DFT results

With r²SCAN, we obtain for CaLiSbS in P4/nmm a volume of 22 Å³ per atom.
With r²SCAN, we obtain for Be₄CaCN₂ in P3̄m1 an energy of formation of -0.7 eV per atom.
Calculations on Na2Sr2Nb6W3Te3O36 in P-3m1 with r²SCAN yield a net moment of 0.0 μB per atom.
Calculations on double perovskite OsScCa₂O₆ with HSE06 yield a computed band gap of 2.1 eV.
Calculations on KBa2SrCrTiRu2O12 in P21/m with r²SCAN yield a shear modulus of 55 GPa and a Young's modulus of 146 GPa.
Calculations on Cr2Sn2S5 in Pc with r2SCAN+rVV10 yield a volume of 21 Å³ per atom.
Calculations on FeNdSi in P4/nmm with r²SCAN yield a volume of 20 Å³ per atom.
Calculations on WN₂O₇ in P1̄ with r2SCAN+rVV10 yield a net moment of 0.0 μB per atom.